We ran optPBE-vdW on a (11-20)-oriented surface of InAl3P3Sb (No. 160) (6.1 Å film) (remark: doubtful: it includes the strain energy of another functional's geometry) and found that its E_surf is 0.79 J m⁻².
When a (10-11)-oriented surface of Cu3Si2 (No. 166) (6.9 Å film) is calculated with PBEsol, the E_surf is 1.37 J m⁻².
When a (001)-oriented surface of ScTiSi (No. 129) (7.2 Å film) is calculated with vdW-DF-cx, the E_surf is 1.33 J m⁻².
We ran r2SCAN+SOC on a (101)-oriented surface of ZrAu (No. 129) (12.2 Å film) (remark: doubtful: it includes the strain energy of another functional's geometry) and found that its E_surf is 1.99 J m⁻².